Compound & Space group & Case & Method & Remark & Result & measured \\
\hline
chalcopyrite zinc silicon arsenide & - & - & DD-r2SCANH & - & calculated smallest direct gap 1.775 eV & smallest direct gap 2.13 eV (300 K, A transition, electroreflectance) \\
ordered Al0.25In0.75P0.5As0.25Sb0.25 & P1, #1 & uniaxial strain ∥ [010]: +2% & DFT (r2SCAN) & - & lowest optical phonon at the zone centre (negative if imaginary) 61.09 cm⁻¹ & - \\
Ti2RhC & P63/mmc, #194 & - & hybrid DFT (HSE06) & - & density of states within about 0.2 eV of the Fermi level 0.341 states/eV per atom & - \\
KAgHfF6 & P312, #149 & - & PET-MAD-S 1.6 (machine-learned potential) & - & energy of formation -3.2 eV per atom & - \\
MnTlAl2 & I4/mmm & - & hybrid DFT (HSE06) & not the ground state & bulk modulus 57 GPa & - \\
SrCuPtGa2 & I-4m2, #119 & - & DFT (r2SCAN) & - & volume 20 Å³ per atom & - \\
HgBe4Se4Te & Imm2, #44 & - & DFT (PBEsol) & without LO-TO splitting & top optical phonon 561 cm⁻¹ & - \\
TaMoRhPt & Pmmm, #47 & - & hybrid DFT (HSE06) & - & bulk modulus 290 GPa & - \\
NaZnP & P-6m2, #187 & - & RPA@r2SCAN & - & energy of formation -0.5 eV per atom & - \\
Ga6NP4As & R3, #146 & - & hybrid DFT (HSE06) & - & calculated band gap 1.1 eV & - \\
ScAl4P5 & I-4, #82 & - & DFT (PBEsol) & - & lattice constant a 8.766 Å; lattice constant c 5.576 Å; density 2.385 g/cm³; mean distance to the nearest neighbour 2.388 Å; mean distance from P to its 4 nearest neighbours 2.407 Å & - \\
AgCr4NiSe8 & F-43m, #216 & - & HSE12 & doubtful & calculated band gap 0.0 eV & - \\
MnGa2Al6 & P-62m, #189 & - & PET-OMat-S (machine-learned potential) & without LO-TO splitting & top optical phonon 314 cm⁻¹ & - \\
ordered Al0.5Ga0.5Te0.25Se0.5S0.25 & Pm, #6 & - & rev-vdW-DF2 & doubtful: it includes the strain energy of another functional's geometry & energy of formation -0.6 eV per atom & - \\
RbKSe5 & Cm, #8 & - & PET-OMat-S (machine-learned potential) & - & energy of formation -0.6 eV per atom & - \\
Mg3ZnO4 & Pmmm & - & DFT (PBEsol) & - & lowest optical phonon at the zone centre (negative if imaginary) 150.6 cm⁻¹; mean lattice thermal conductivity at 300 K 18.29 W/(m K); mean lattice thermal conductivity at 300 K with a single isotope of each element 18.90 W/(m K) & - \\